Computed values

| compound | symmetry | functional | remark | result |
|---|---|---|---|---|
| Zn2CoZr3 | #123 | PET-OMat-S (machine-learned potential) | not the ground state | single-crystal elastic constant C11 149.4 GPa; single-crystal elastic constant C12 89.10 GPa; single-crystal elastic constant C13 95.71 GPa; single-crystal elastic constant C33 134.2 GPa; single-crystal elastic constant C44 -5.29 GPa |
| Ta2Mo2GeSi | P4mm | DFT-PBEsol | doubtful: the cell is unstable against strain in DFT | single-crystal elastic constant C11 214.5 GPa; single-crystal elastic constant C12 306.9 GPa; single-crystal elastic constant C13 132.1 GPa; single-crystal elastic constant C33 449.7 GPa; single-crystal elastic constant C44 70.48 GPa |
| AlGa4N4Sb | #160 | PET-OMAD-S (machine-learned potential) | - | single-crystal elastic constant C11 233.2 GPa; single-crystal elastic constant C12 102.8 GPa; single-crystal elastic constant C13 32.20 GPa; single-crystal elastic constant C33 142.7 GPa; single-crystal elastic constant C44 -52.30 GPa |
| Al2Ga3YN6 | #115 | DFT-PBEsol | doubtful: the cell is unstable against strain in DFT | single-crystal elastic constant C11 328.3 GPa; single-crystal elastic constant C12 53.92 GPa; single-crystal elastic constant C13 140.3 GPa; single-crystal elastic constant C33 237.6 GPa; single-crystal elastic constant C44 -85.61 GPa |
| AlAgB4 | #191 | MACE-MPA-0 (machine-learned potential) | doubtful: the cell is unstable against strain in DFT | single-crystal elastic constant C11 371.3 GPa; single-crystal elastic constant C12 159.3 GPa; single-crystal elastic constant C13 135.2 GPa; single-crystal elastic constant C33 339.8 GPa; single-crystal elastic constant C44 -41.88 GPa |
| Ga4V2Zn | #139 | DFT-HSE06 | doubtful: the cell is unstable against strain in DFT | single-crystal elastic constant C11 79.92 GPa; single-crystal elastic constant C12 160.1 GPa; single-crystal elastic constant C13 61.66 GPa; single-crystal elastic constant C33 242.5 GPa; single-crystal elastic constant C44 45.76 GPa |
| In2MgBa | #225 | SOGGA11 | - | single-crystal elastic constant C11 39.66 GPa; single-crystal elastic constant C12 16.49 GPa; single-crystal elastic constant C44 -10.86 GPa |
| MoCdSrBaO6 | #216 | PET-MAD-S 1.6 (machine-learned potential) | - | single-crystal elastic constant C11 235.2 GPa; single-crystal elastic constant C12 77.99 GPa; single-crystal elastic constant C44 -26.41 GPa |
| RuInCsH6 | #149 | MACE-MPA-0 (machine-learned potential) | - | single-crystal elastic constant C11 100.9 GPa; single-crystal elastic constant C12 56.33 GPa; single-crystal elastic constant C13 14.90 GPa; single-crystal elastic constant C33 67.51 GPa; single-crystal elastic constant C44 -5.30 GPa |
| ordered AuGa0.25Al0.75 | #123 | MACE-MPA-0 (machine-learned potential) | doubtful: the cell is unstable against strain in DFT | single-crystal elastic constant C11 105.3 GPa; single-crystal elastic constant C12 78.70 GPa; single-crystal elastic constant C13 93.36 GPa; single-crystal elastic constant C33 107.2 GPa; single-crystal elastic constant C44 -9.79 GPa |
| RhSrCl6 | #166 | SevenNet-l3i5 (machine-learned potential) | doubtful: it relaxed to a cell whose proportions differ from the given one's by over 8% | single-crystal elastic constant C11 12.55 GPa; single-crystal elastic constant C12 7.48 GPa; single-crystal elastic constant C13 10.91 GPa; single-crystal elastic constant C33 52.62 GPa; single-crystal elastic constant C44 6.62 GPa |
| SnInP | #216 | PBEsol+D3(BJ) | - | single-crystal elastic constant C11 41.98 GPa; single-crystal elastic constant C12 59.50 GPa; single-crystal elastic constant C44 -44.28 GPa |
| Sn4InCo | #123 | PET-OMat-S (machine-learned potential) | - | single-crystal elastic constant C11 72.08 GPa; single-crystal elastic constant C12 52.28 GPa; single-crystal elastic constant C13 36.11 GPa; single-crystal elastic constant C33 65.35 GPa; single-crystal elastic constant C44 -3.28 GPa |
| K2NaP | #225 | BEEF-vdW | - | single-crystal elastic constant C11 13.58 GPa; single-crystal elastic constant C12 16.55 GPa; single-crystal elastic constant C44 17.08 GPa |
| CsNCO | R3m | vdW-DF2 | - | single-crystal elastic constant C11 16.60 GPa; single-crystal elastic constant C12 11.31 GPa; single-crystal elastic constant C13 14.84 GPa; single-crystal elastic constant C33 29.58 GPa; single-crystal elastic constant C44 -0.20 GPa |
| Al3BN2Sb2 | #156 | MACE-MPA-0 (machine-learned potential) | doubtful: the cell is unstable against strain in DFT | single-crystal elastic constant C11 117.5 GPa; single-crystal elastic constant C12 51.36 GPa; single-crystal elastic constant C13 9.04 GPa; single-crystal elastic constant C33 89.78 GPa; single-crystal elastic constant C44 -27.55 GPa |
| AgBSe2 | #122 | DFT-PBEsol | doubtful: the cell is unstable against strain in DFT | single-crystal elastic constant C11 125.7 GPa; single-crystal elastic constant C12 75.40 GPa; single-crystal elastic constant C13 71.83 GPa; single-crystal elastic constant C33 90.27 GPa; single-crystal elastic constant C44 -21.76 GPa |
| Cu2CaTe2 | #164 | SevenNet-l3i5 (machine-learned potential) | doubtful: the cell is unstable against strain in DFT | single-crystal elastic constant C11 79.55 GPa; single-crystal elastic constant C12 42.12 GPa; single-crystal elastic constant C13 38.51 GPa; single-crystal elastic constant C33 79.38 GPa; single-crystal elastic constant C44 -47.43 GPa |
| Ga2CuAg | #119 | PET-OMat-S (machine-learned potential) | - | single-crystal elastic constant C11 99.86 GPa; single-crystal elastic constant C12 74.77 GPa; single-crystal elastic constant C13 55.41 GPa; single-crystal elastic constant C33 113.4 GPa; single-crystal elastic constant C44 12.08 GPa |
| Cu3Sc3SeS5 | P31m | PET-OMat-S (machine-learned potential) | - | single-crystal elastic constant C11 83.39 GPa; single-crystal elastic constant C12 61.17 GPa; single-crystal elastic constant C13 45.78 GPa; single-crystal elastic constant C33 74.15 GPa; single-crystal elastic constant C44 -26.71 GPa |
| In2Au2Lu | #139 | PET-OMat-S (machine-learned potential) | doubtful: the cell is unstable against strain in DFT | single-crystal elastic constant C11 85.42 GPa; single-crystal elastic constant C12 99.13 GPa; single-crystal elastic constant C13 61.42 GPa; single-crystal elastic constant C33 151.8 GPa; single-crystal elastic constant C44 4.68 GPa |
| AgRuMgSi | #216 | SevenNet-0 (machine-learned potential) | - | single-crystal elastic constant C11 165.8 GPa; single-crystal elastic constant C12 130.7 GPa; single-crystal elastic constant C44 -72.45 GPa |
| CuCo2Ni3 | #164 | PET-OMat-S (machine-learned potential) | doubtful: the cell is unstable against strain in DFT | single-crystal elastic constant C11 299.6 GPa; single-crystal elastic constant C12 156.3 GPa; single-crystal elastic constant C13 92.65 GPa; single-crystal elastic constant C33 360.5 GPa; single-crystal elastic constant C44 17.52 GPa |
| YTiIrZn | F-43m | MACE-MPA-0 (machine-learned potential) | doubtful: the cell is unstable against strain in DFT | single-crystal elastic constant C11 153.8 GPa; single-crystal elastic constant C12 92.62 GPa; single-crystal elastic constant C44 -2412 GPa |